Computed values

- Na2UO4 [Pbca]: DFT (r2SCAN) ⟨V_Bader⟩(Na) 8.8 Å³, ⟨V_Bader⟩(U) 14.4 Å³, ⟨V_Bader⟩(O) 17.1 Å³